orthorhombic yttrium copper sulfide Y<sub>3</sub>CuS<sub>2</sub> (Immm) | r²SCAN | absorptive part of the interband relative permittivity at 3 eV: 6.4 | absorptive part of the interband relative permittivity at 5 eV: 4.9
hexagonal BaRh<sub>6</sub>Bi<sub>4</sub> intermetallic (P-6m2) | r²SCAN | absorptive part of the interband relative permittivity at 3 eV: 12 | absorptive part of the interband relative permittivity at 5 eV: 7.4
tetragonal CaBi(AsO<sub>4</sub>)<sub>2</sub> (I-4) | r²SCAN | absorptive part of the interband relative permittivity at 0.5 eV: 6.9 | absorptive part of the interband relative permittivity at 0.75 eV: 9.2 | absorptive part of the interband relative permittivity at 1 eV: 7.6 | absorptive part of the interband relative permittivity at 1.25 eV: 3.4 | absorptive part of the interband relative permittivity at 1.5 eV: 2.1 | absorptive part of the interband relative permittivity at 2 eV: 1.5
orthorhombic Cu<sub>5</sub>Al intermetallic (Cmmm) | r²SCAN | absorptive part of the interband relative permittivity at 0.5 eV: 63 | absorptive part of the interband relative permittivity at 0.75 eV: 42 | absorptive part of the interband relative permittivity at 1 eV: 13 | absorptive part of the interband relative permittivity at 1.25 eV: 6.5 | absorptive part of the interband relative permittivity at 1.5 eV: 3.7 | absorptive part of the interband relative permittivity at 2 eV: 2.9
hexagonal scandium chromium silicide ScCr<sub>6</sub>Si<sub>6</sub> (P6/mmm) | r²SCAN | absorptive part of the interband relative permittivity at 0.5 eV: 55 | absorptive part of the interband relative permittivity at 0.75 eV: 42 | absorptive part of the interband relative permittivity at 1 eV: 40 | absorptive part of the interband relative permittivity at 1.25 eV: 23 | absorptive part of the interband relative permittivity at 1.5 eV: 20 | absorptive part of the interband relative permittivity at 2 eV: 18
CaHgSn (P63/mmc) | r²SCAN | absorptive part of the interband relative permittivity at 0.5 eV: 11 | absorptive part of the interband relative permittivity at 0.75 eV: 12 | absorptive part of the interband relative permittivity at 1 eV: 54 | absorptive part of the interband relative permittivity at 1.25 eV: 42 | absorptive part of the interband relative permittivity at 1.5 eV: 24 | absorptive part of the interband relative permittivity at 2 eV: 32
tetragonal Y<sub>2</sub>MgAu<sub>4</sub>Al<sub>3</sub> intermetallic (P-4m2) | r²SCAN | absorptive part of the interband relative permittivity at 0.5 eV: 74 | absorptive part of the interband relative permittivity at 0.75 eV: 43 | absorptive part of the interband relative permittivity at 1 eV: 28 | absorptive part of the interband relative permittivity at 1.25 eV: 22 | absorptive part of the interband relative permittivity at 1.5 eV: 20 | absorptive part of the interband relative permittivity at 2 eV: 9.8
orthorhombic Mg<sub>2</sub>Rh intermetallic (Cmcm) | r²SCAN | absorptive part of the interband relative permittivity at 3 eV: 10 | absorptive part of the interband relative permittivity at 5 eV: 4.3
cubic Cr<sub>6</sub>GaAl intermetallic (Pm-3) | r²SCAN | absorptive part of the interband relative permittivity at 0.5 eV: 46 | absorptive part of the interband relative permittivity at 0.75 eV: 37 | absorptive part of the interband relative permittivity at 1 eV: 22 | absorptive part of the interband relative permittivity at 1.25 eV: 16 | absorptive part of the interband relative permittivity at 1.5 eV: 19 | absorptive part of the interband relative permittivity at 2 eV: 18
orthorhombic Sr<sub>2</sub>Ag<sub>3</sub>Zn intermetallic (Fmmm) | r²SCAN | absorptive part of the interband relative permittivity at 0.5 eV: 46 | absorptive part of the interband relative permittivity at 0.75 eV: 17 | absorptive part of the interband relative permittivity at 1 eV: 9.8 | absorptive part of the interband relative permittivity at 1.25 eV: 16 | absorptive part of the interband relative permittivity at 1.5 eV: 19 | absorptive part of the interband relative permittivity at 2 eV: 11
monoclinic Mg<sub>2</sub>Pd<sub>5</sub>Au<sub>2</sub> intermetallic (C2/m) | r²SCAN | absorptive part of the interband relative permittivity at 3 eV: 10 | absorptive part of the interband relative permittivity at 5 eV: 4.9
Lu2Ir3Si5 (Ibam) | r²SCAN | absorptive part of the interband relative permittivity at 3 eV: 11 | absorptive part of the interband relative permittivity at 5 eV: 12